[PBE] L12 YPt3 (Pm-3m): density = 15.98 g/cm³, energy above competing phases = -79 meV/atom, cohesive energy = 6.19 eV/atom, states at Fermi level = 0.80 per eV per atom
[r²SCAN+U] CrC2O4 (C2/m): density = 2.62 g/cm³, energy above competing phases = 219 meV/atom
[r2SCAN] CuRu₂O₆ (P4₂/mnm, #136): magnetic moment = 0.00 μB per atom
[r²SCAN+U] diiron trioxide (Fe₂O₃) (Imm2, #44): formation energy = -1.63 eV per atom; vs expt.: Fe2O3 (α, R-3c): formation enthalpy = -196.5 kcal/mol (298 K)